DFT results

ordered WS₁.₂₅Se₀.₇₅ (P3m1), Ta atom occupying a W lattice site (TaW) (site 4 of 4), 1 of 12 replaced | r2SCAN (remark: doubtful: it includes the strain energy of another functional's geometry) | substitutional energy: -0.75 eV
CdInAlO4 (R3m), Sn substituting for Al, 1 in 4 | revPBE (remark: doubtful: it includes the strain energy of another functional's geometry) | substitutional energy: 3.66 eV
Cr₂CuSe₄ (I4₁/amd), Ag atom occupying a Cu lattice site (AgCu), 1 of 4 replaced | MACE-MPA-0 (machine-learned potential) | substitutional energy: 0.43 eV
LiMg₂Pt (R3̄m), Au atom occupying a Li lattice site (AuLi), biaxial ε_∥ = +2% on (111), doping level 1/8 | MACE-MPA-0 (machine-learned potential) | substitutional energy: -0.38 eV
γ-brass Au₅Cd₈, Zn atom occupying an Au lattice site (ZnAu) (13-fold site), 1 of 10 replaced | PET-OMAD-S (machine-learned potential) | substitutional energy: 0.32 eV
Sc2InAl3N6 (P31m), C substituting for N (next to 3 Al and 1 In), 1 in 18 | PBEsol | substitutional energy: 4.20 eV
TiS3 (P21/m), N substituting for S (site 2 of 3), 1 in 24 | PBE+D3(BJ) (remark: doubtful) | substitutional energy: 2.74 eV
schafarzikite-type O₄Sb₂Zn, Al atom occupying a Zn lattice site (AlZn), 1 of 4 replaced | r2SCAN+rVV10 | substitutional energy: -2.97 eV
ordered Zr₀.₅Ti₀.₅SeS (P3m1), Br atom occupying a S lattice site (BrS) (site 3 of 4), 1 of 12 replaced | r2SCAN+rVV10 (remark: doubtful: it includes the strain energy of another functional's geometry) | substitutional energy: 0.01 eV
ordered Hf₀.₅Zr₀.₅N (P4/mmm), Ta atom occupying a Zr lattice site (TaZr), biaxial ε_∥ = -0.8% on (001), doping level 1/8 | PBEsol | substitutional energy: 1.65 eV
chalcopyrite CuGaSe2 (I-42d), Mn substituting for Cu, under -1.6% of biaxial strain in the (001) plane, 1 in 8 | PET-OMat-S (machine-learned potential) | substitutional energy: 0.38 eV
PdSeTe (P3m1), S atom occupying a Se lattice site (SSe), 1 of 9 replaced | PET-OMAD-S (machine-learned potential) | substitutional energy: 0.16 eV
ordered In₀.₅Al₀.₂₅Ga₀.₂₅S₀.₂₅Se₀.₇₅ (P3m1), Fe atom occupying an Al lattice site (FeAl), 1 of 4 replaced | PET-OMat-S+D3(BJ) (machine-learned potential) | substitutional energy: 1.61 eV
S₂Ti, In atom occupying a Ti lattice site (InTi) in a sheet, 1 of 12 replaced | PBE | substitutional energy: 3.78 eV
GeSi9 (Cm), Ga substituting for Si (site 1 of 5), 1 in 27 | r2SCAN (remark: doubtful: it includes the strain energy of another functional's geometry) | substitutional energy: 0.64 eV
ordered MoS₀.₂₅Te₁.₇₅ (P3m1), Sb atom occupying a Mo lattice site (SbMo) (site 2 of 4), 1 of 12 replaced | PET-OMat-S (machine-learned potential) (remark: doubtful: it includes the strain energy of another functional's geometry) | substitutional energy: 2.73 eV